Calculations on α-Ga2O3 (R-3c) with Mo on 6.25% of the Ga sites (2.6×10²¹ cm⁻³) (periodic array of neutral dopants, at the undoped r2SCAN lattice, no spin-orbit coupling) with TASK on r2SCAN geometries (remark: not checked against measurements) yield an average majority-spin Mo d-level energy in the conduction band above the valence-band edge of 7.14 eV, a bottom of the Mo d level in the majority-spin channel of the conduction band, relative to the valence band maximum of 6.80 eV, a majority-spin Mo d CB resonance, upper edge above Ev of 7.59 eV, a filling of the majority-spin molybdenum d level in the conduction band of 0.0 % and a Mo-projected weight of the spin-majority Mo d states in the conduction band of 54 %.